Calculated properties

Crystal	Space group	Theory	Electronic band gap (r2SCANh hybrid meta-GGA) [eV]	Offset of the lowest direct bandgap above the fundamental bandgap with the r2SCANh hybrid functional [eV]
nickel iron chromium sulfide (NiFeCrS4)	Imma	r2SCANh	0.99	0.23